tetragonal ordered Mg0.2Hg0.4Cd0.4Te (I-4m2, No. 119) by r²SCAN with the gap of HSE06, with independent particles => film's extinction coefficient k at 193 nm 1.99, film's refractive index n at 193 nm 2.00